Formula & Symmetry & System & Theory & Bulk elastic modulus [GPa] \\
\hline
Zr$_4$Pt$_3$NiGe$_4$ & R3m, #160 & - & PBEsol & 156 \\
Li6SbAs & P-6m2 & 1 + 1 superlattice & PBEsol & 33 \\
HfTaWMo & Cmm2 & - & PBEsol & 211 \\
LaTi$_3$ & P$\bar{6}$m2, #187 & - & HSE06 & 75 \\
ZrTiGe & P-62m & - & PBEsol & 141 \\
ordered Ta$_{0.5}$Nb$_{0.5}$Ru & P4/mmm, #123 & - & PET-OMAD-S (machine-learned potential) & 236 \\
Co$_2$PdPt$_5$ & I4/mmm, #139 & - & PBEsol & 257 \\
NaCa2CsCl6 & R3 & - & PET-MAD-S 1.6+D3(BJ) (machine-learned potential) & 26 \\
NbRh$_2$Pd & P4/mmm, #123 & - & PET-OMAD-S (machine-learned potential) & 243 \\
Ta$_2$NbAsP$_2$ & Cc, #9 & - & PBEsol & 204 \\
RbNaOsO$_4$ & I$\bar{4}$, #82 & - & PBEsol & 16 \\
CoAg$_3$Zn$_4$ & P4/mmm, #123 & - & PBEsol & 126 \\
HfV$_2$N & P4/nmm, #129 & - & PBEsol & 228 \\
Cs$_2$Ca$_2$Br$_5$Cl & Amm2, #38 & - & PBEsol & 22 \\
Hf3Ge3N8 & R-3m & - & SevenNet-l3i5 (machine-learned potential) & 184 \\
Ti2GaC & R3m & - & PET-OMat-S (machine-learned potential) & 133 \\
In$_4$AlP$_4$As & I$\bar{4}$m2, #119 & - & PBEsol & 68 \\
Pb$_2$MgSnTe$_4$ & R$\bar{3}$m, #166 & - & MACE-MPA-0 (machine-learned potential) & 40 \\
K$_2$MgZnSTe$_2$ & Cm, #8 & - & PET-OMat-S (machine-learned potential) & 21 \\
ordered Cd$_{0.875}$Zn$_{0.125}$Se & P3m1, #156 & - & PET-MAD-S 1.6 (machine-learned potential) & 49 \\
NiCu2Al & F-43m & - & EAM (force field) & 110 \\
TaNb2Pt3 & P4/mmm & - & PBEsol & 262 \\
TiOsIrAl & F-43m & - & PBEsol & 261 \\
MgZn$_4$Se$_4$Te & Cm, #8 & - & PET-OMAD-S (machine-learned potential) & 55 \\
Hg4S3Te & R3m & - & vdW-DF2 & 35 \\
SnPbGeCSi$_8$ & P1, #1 & - & SevenNet-l3i5 (machine-learned potential) & 69 \\
SnZrS$_3$Se & Cm, #8 & - & rVV10 & 34 \\
NiCu$_2$Sn$_4$ & C2/m, #12 & - & PBEsol & 94 \\
V$_4$SnB$_2$Se & P$\bar{6}$m2, #187 & - & PBEsol & 168 \\
Ga$_4$AlAs$_2$Bi$_3$ & Imm2, #44 & - & PET-OMat-S (machine-learned potential) & 42 \\
Zr3CuAl3Si2 & P-62m & - & PBEsol & 136 \\
CaMgTe$_2$ & R$\bar{3}$m, #166 & - & PET-OMAD-S (machine-learned potential) & 46 \\